Calculated properties

solid Sn3(Me)6S3, molecular crystal, space group P21/c, 8 formula units per primitive cell by rev-vdW-DF2 -> d_avg(Sn–S) 2.451 Å, d_avg(Sn–C) 2.159 Å, smallest intermolecular S–H separation 2.71 Å, shortest S···S contact between neighboring molecules 3.43 Å, smallest intermolecular S–C separation 3.46 Å, smallest intermolecular Sn–S separation 3.53 Å